* CH3C(C)CHC(CH3)CHO(ads) → CH3C(C)CHC(CH3)CO(ads) + H(ads) on the Ru(0001) surface: optB88-vdW//rev-vdW-DF2 (remark: not checked against measurements) reaction energy (each species adsorbed separately) -0.59 eV